First-principles data

U₂SiGeO₈ in I4̄; DFT-HSE06; net magnetic moment μ: 0.33 μ_B/atom
Ag₂HfCl₆, neutral V_{Hf} in a sheet, 36-atom simulation cell; DFT-r2SCAN; total spin magnetic moment of the cell: 4 Bohr magnetons; maximum spin magnetic moment on a single atom: 0.269 Bohr magnetons
Ti₂Te in I4/mmm, Pb_{Ti}, sublattice concentration 1/18; DFT-r2SCAN; density of states N(E) averaged over approximately EF ± 0.4 eV: 0.872 states/eV per atom
Au3Sb2 in P21/c; WC; density of states N(E) averaged over approximately EF ± 0.4 eV: 0.360 states/eV per atom